Computed values

r2SCAN shifted to the HSE06 gap predicts that Sr3Fe3N5 (P-1) has an index of refraction at 589 nm along a principal axis tilted 24° from b of 3.14, a principal refractive index at 589 nm (40° from a) of 3.40 and a n at 589 nm along the indicatrix axis 17° from the crystallographic c axis of 3.59.
r2SCAN+U shifted to the HSE06 gap predicts that NaCrVCl6 (P-31c) has a refractive index for 589 nm light polarised normal to the c axis of 2.91 and a real part of the refractive index for E ∥ c at 589 nm of 1.75.
r2SCAN+rVV10 shifted to the HSE06 gap gives C18H28F6O6Zn (P-1) a principal refractive index at 589 nm (38° from a) of 1.50, a n at 589 nm along the indicatrix axis 19° from the crystallographic c axis of 1.59 and an index of refraction at 589 nm along a principal axis tilted 47° from b of 1.71.
r2SCAN+rVV10 shifted to the HSE06 gap predicts that ZrSn2Cl8 (C2/m) has a refractive index along the b axis at 589 nm of 2.17, a n at 589 nm along the indicatrix axis 13° from the crystallographic c axis of 2.20 and a principal refractive index at 589 nm (32° from a) of 2.24.
r2SCAN shifted to the HSE06 gap gives KGaGeO4 (P31c) a refractive index for 589 nm light polarised normal to the c axis of 1.65 and a real part of the refractive index for E ∥ c at 589 nm of 1.62.
r2SCAN+rVV10 shifted to the HSE06 gap predicts that C19H16O2 (P-1) has a principal refractive index at 589 nm (10° from a) of 1.69, a n at 589 nm along the indicatrix axis 46° from the crystallographic c axis of 1.88 and an index of refraction at 589 nm along a principal axis tilted 33° from b of 1.98.
r2SCAN+U shifted to the HSE06 gap predicts that BaCaCrF7 (P2/c) has a refractive index at 589 nm for light polarized almost perpendicular to the bc plane of 1.53, a refractive index along the b axis at 589 nm of 1.53 and a n at 589 nm along the indicatrix axis 10° from the crystallographic c axis of 1.55.
r2SCAN shifted to the HSE06 gap gives Fr3Al2H9 (P63/mmc) a refractive index for 589 nm light polarised normal to the c axis of 1.79 and a real part of the refractive index for E ∥ c at 589 nm of 1.82.
r2SCAN shifted to the HSE06 gap gives sodium aluminum tungstate (C2/c) a n_a(589 nm) of 1.85, a refractive index along the b axis at 589 nm of 1.86 and a real part of the refractive index for E ∥ c at 589 nm of 1.89. In the lab, NaAlW2O8 (orthorhombic) shows a refractive index of 1.658 (at 589 nm, least principal value) and a refractive index of 1.702 (at 589 nm, greatest principal value).
r2SCAN+rVV10 shifted to the HSE06 gap gives C7H8N2O3S (P-1) a principal refractive index at 589 nm (20° from a) of 1.57, a n at 589 nm along the indicatrix axis 29° from the crystallographic c axis of 1.91 and an index of refraction at 589 nm along a principal axis tilted 49° from b of 1.96.
r2SCAN+rVV10 shifted to the HSE06 gap predicts that CsNa2P (Pmmn) has a n_a(589 nm) of 2.79, a refractive index along the b axis at 589 nm of 2.80 and a real part of the refractive index for E ∥ c at 589 nm of 3.25.
r2SCAN+rVV10 shifted to the HSE06 gap predicts that RbAuThSe3 (Cmcm) has a n_a(589 nm) of 2.84, a refractive index along the b axis at 589 nm of 2.56 and a real part of the refractive index for E ∥ c at 589 nm of 2.84.
r2SCAN shifted to the HSE06 gap predicts that praseodymium pentaphosphide (P21/m) has a n at 589 nm along the indicatrix axis 3° from the crystallographic c axis of 3.46, a refractive index at 589 nm for light polarized almost perpendicular to the bc plane of 3.78 and a refractive index along the b axis at 589 nm of 3.79.
r2SCAN shifted to the HSE06 gap + spin-orbit coupling gives PbMgGe2Cl8 (P-1) a principal refractive index at 589 nm (39° from a) of 2.02, an index of refraction at 589 nm along a principal axis tilted 37° from b of 2.07 and a n at 589 nm along the indicatrix axis 20° from the crystallographic c axis of 2.10.
r2SCAN shifted to the HSE06 gap gives SrGaH4I (C2/m) a principal refractive index at 589 nm (21° from a) of 1.95, a n at 589 nm along the indicatrix axis 26° from the crystallographic c axis of 1.95 and a refractive index along the b axis at 589 nm of 1.96.
r2SCAN shifted to the HSE06 gap gives rubidium trimolybdate (C2/c) a principal refractive index at 589 nm (17° from a) of 1.92, a refractive index along the b axis at 589 nm of 1.94 and a n at 589 nm along the indicatrix axis 25° from the crystallographic c axis of 1.98.
r2SCAN+U shifted to the HSE06 gap gives Ba4CaCu2V4F28 (C2) a n at 589 nm along the indicatrix axis 43° from the crystallographic c axis of 1.55, a refractive index along the b axis at 589 nm of 1.66 and a principal refractive index at 589 nm (41° from a) of 1.68.
r2SCAN shifted to the HSE06 gap predicts that LiEu3SiO4Cl3 (Pmna) has a n_a(589 nm) of 1.83, a refractive index along the b axis at 589 nm of 1.85 and a real part of the refractive index for E ∥ c at 589 nm of 1.86.
r2SCAN+rVV10 shifted to the HSE06 gap predicts that Bi4SnS7 (P-3m1) has a refractive index for 589 nm light polarised normal to the c axis of 4.75 and a real part of the refractive index for E ∥ c at 589 nm of 3.94.
r2SCAN+U shifted to the HSE06 gap gives MnGa4O8 (C2/m) a principal refractive index at 589 nm (6° from a) of 1.98, a n (λ = 589 nm, E nearly ⊥ ab) of 2.10 and a refractive index along the b axis at 589 nm of 2.11.
r2SCAN+rVV10 shifted to the HSE06 gap gives lutetium bromide (C2/m) a refractive index at 589 nm normal to the ab plane of 1.91, a n_a(589 nm) of 1.94 and a refractive index along the b axis at 589 nm of 1.94.
r2SCAN shifted to the HSE06 gap predicts that K4U3O8(AsO4)2 (P21/c) has a refractive index along the b axis at 589 nm of 1.81, a n (λ = 589 nm, E nearly ⊥ ab) of 1.83 and a principal refractive index at 589 nm (4° from a) of 1.85.
r2SCAN+rVV10 shifted to the HSE06 gap predicts that C7H15ClN2O (P21) has a refractive index at 589 nm for light polarized almost perpendicular to the bc plane of 1.57, a n at 589 nm along the indicatrix axis 6° from the crystallographic c axis of 1.58 and a refractive index along the b axis at 589 nm of 1.63.
r2SCAN+U shifted to the HSE06 gap gives Sr3CuMnO6 (C2/c) a n at 589 nm along the indicatrix axis 34° from the crystallographic c axis of 2.01, a refractive index along the b axis at 589 nm of 2.01 and a principal refractive index at 589 nm (37° from a) of 2.15.